Simulation summary

MoAlB MAB phase [Cmcm] / r²SCAN / plasma frequency: 3.06 eV / rms Fermi velocity: 4.33 ×10⁵ m/s / resistivity times mean free path: 24.8 ×10⁻¹⁶ Ω m² / lowest plasma frequency: 1.76 eV / highest plasma frequency: 4.04 eV / resistivity times mean free path along best axis: 14.5 ×10⁻¹⁶ Ω m²